DFT results

With DFT-PBE, we obtain for BFe (Cmcm, orthorhombic) a net spin moment of 0.73 μ_B/atom. Experiment gives BFe (BFe type, Pnma) a saturation moment per atom of 0.56 μB (bulk magnetic measurements).

Calculations on Li3SeS2 (P4/mmm) (at 15 GPa) with DFT-PBE yield an electronic DOS in a window of about ±0.2 eV centered on the Fermi energy of 0.244 states/eV per atom.

Calculations on InN4ScY2 (P2/m, monoclinic) (biaxially strained by -1% in the (010) plane) with MACE-MPA-0+D3(BJ) (machine-learned potential) yield a strain-induced change in total energy of 3.159 meV/atom and a ⟨σ∥⟩ (tension positive) of -3.907 GPa.

Calculations on N6Nb3Ta2V (P3m1, trigonal) (P3m1 ordered phase, 10% dissimilar pairs) with PET-OMat-S (machine-learned potential) yield a mean atomic volume of 10.7 Å³ per atom.

With PET-OMat-S (machine-learned potential), we obtain for HfS2 (P42/mnm, tetragonal) a mean atomic volume of 22.9 Å³ per atom.

Calculations on AlMn (Pm-3m, cubic) with DFT-PBE yield a net spin moment of 0.92 μ_B/atom.

Calculations on HfZrO4 (Pban) with SevenNet-l3i5 (machine-learned potential) yield a mean atomic volume of 11.5 Å³ per atom.

Calculations on RuSi2VZr (I-4m2, tetragonal) with SevenNet-0 (machine-learned potential) yield a mean atomic volume of 15.3 Å³ per atom.